First-principles data

- intermetallic Li3CeBi2 (P-3m1, no. 164), (10-10) slab, thickness t = 12.1 Å: r2SCAN largest on-site spin moment 1.064 Bohr magnetons
- platinum cobalt germanide (PtCoGe) (P3m1, no. 156), neutral Co vacancy defect (4-fold site), simulation box of 36 atoms: PBEsol+DMFT max. long-lived d moment (PM state) 0.391 Bohr magnetons, highest instantaneous on-site magnetic moment of the d electrons 1.463 Bohr magnetons